Computed values

r2SCAN with spin–orbit coupling + Boltzmann transport with a constant mean free path gives cubic VIr3 in Pm-3m (DFT-r2SCAN optimised crystal structure) (remark: the same calculation in r2SCAN missed its lab check) an apparent carrier density from the size of the mean Hall coefficient at 295 K of 27.1 ×10²² cm⁻³ and a Hall mobility at 295 K per nm of mean free path of 0.207 cm²/(V s).

r2SCAN + Boltzmann transport with a constant mean free path predicts that orthorhombic CuPtAsS2 in Cmc2_1 (at the r2SCAN equilibrium geometry, lattice constants ordered a < c < b) (remark: this method missed its lab check; its Fermi surface is small, so slight doping could change this greatly; it has a gap, or nearly one, in some functional, so may be no metal) has an apparent carrier density from the size of the mean Hall coefficient at 295 K of 0.0230 ×10²² cm⁻³ and a Hall mobility at 295 K per nm of mean free path of 6.73 cm²/(V s).

HSE06 + Boltzmann transport with a constant mean free path predicts that Nb7B6C3 in Cmmm (r2SCAN structure, axes a < c < b) (remark: the same calculation in r2SCAN missed its lab check; so anisotropic that a polycrystal's value can lie far from the mean) has an apparent carrier density from the size of the mean Hall coefficient at 295 K of 0.922 ×10²² cm⁻³ and a Hall mobility at 295 K per nm of mean free path of 2.63 cm²/(V s).

HSE06 + Boltzmann transport with a constant mean free path gives rhombohedral Ca3Au4 in R-3 (DFT-r2SCAN optimised crystal structure) (remark: the same calculation in r2SCAN missed its lab check) an apparent carrier density from the size of the mean Hall coefficient at 295 K of 3.40 ×10²² cm⁻³ and a Hall mobility at 295 K per nm of mean free path of 0.788 cm²/(V s).

PBEsol + Boltzmann transport with a constant mean free path gives LiPtGa2 in Fm-3m (r2SCAN structure) (remark: the same calculation in r2SCAN missed its lab check) an apparent carrier density from the size of the mean Hall coefficient at 295 K of 3.37 ×10²² cm⁻³ and a Hall mobility at 295 K per nm of mean free path of 1.67 cm²/(V s).

HSE06 + Boltzmann transport with a constant mean free path gives orthorhombic K3Au5In in Imma (at the r2SCAN equilibrium geometry, lattice constants ordered a < c < b) (remark: the same calculation in r2SCAN missed its lab check) an apparent carrier density from the size of the mean Hall coefficient at 295 K of 0.472 ×10²² cm⁻³ and a Hall mobility at 295 K per nm of mean free path of 3.50 cm²/(V s).

PBEsol + Boltzmann transport with a constant mean free path gives BaOs2P2 in I4/mmm (r2SCAN structure) (remark: the same calculation in r2SCAN missed its lab check; so anisotropic that a polycrystal's value can lie far from the mean) an apparent carrier density from the size of the mean Hall coefficient at 295 K of 2.53 ×10²² cm⁻³ and a Hall mobility at 295 K per nm of mean free path of 1.08 cm²/(V s).

LAK + Boltzmann transport with a constant mean free path gives β-NiH (DFT-r2SCAN optimised crystal structure) (remark: the same calculation in r2SCAN missed its lab check) an apparent carrier density from the size of the mean Hall coefficient at 295 K of 27.6 ×10²² cm⁻³ and a Hall mobility at 295 K per nm of mean free path of 0.325 cm²/(V s).

r2SCAN with spin–orbit coupling + Boltzmann transport with a constant mean free path predicts that CsRu2As2 in I4/mmm (r2SCAN structure) (remark: the same calculation in r2SCAN missed its lab check; so anisotropic that a polycrystal's value can lie far from the mean) has an apparent carrier density from the size of the mean Hall coefficient at 295 K of 1.33 ×10²² cm⁻³ and a Hall mobility at 295 K per nm of mean free path of 2.13 cm²/(V s).

r2SCAN with spin–orbit coupling + Boltzmann transport with a constant mean free path predicts that ScRu2 in P63/mmc (r2SCAN structure) (remark: the same calculation in r2SCAN missed its lab check; so anisotropic that a polycrystal's value can lie far from the mean) has an apparent carrier density from the size of the mean Hall coefficient at 295 K of 7.64 ×10²² cm⁻³ and a Hall mobility at 295 K per nm of mean free path of 0.779 cm²/(V s).

HSE06 + Boltzmann transport with a constant mean free path gives orthorhombic Y3Ag3Ga8 in Immm (r²SCAN geometry, a < b < c setting) (remark: the same calculation in r2SCAN missed its lab check) an apparent carrier density from the size of the mean Hall coefficient at 295 K of 0.476 ×10²² cm⁻³ and a Hall mobility at 295 K per nm of mean free path of 3.82 cm²/(V s).

LAK + Boltzmann transport with a constant mean free path predicts that tetragonal LaCu2Ge2 in I4/mmm (DFT-r2SCAN optimised crystal structure) (remark: the same calculation in r2SCAN missed its lab check) has an apparent carrier density from the size of the mean Hall coefficient at 295 K of 1.73 ×10²² cm⁻³ and a Hall mobility at 295 K per nm of mean free path of 2.29 cm²/(V s).